GGA-PBEsol run on Y2Zn2Pb intermetallic in P4/mbm finished: average volume per atom = 22 Å^3/atom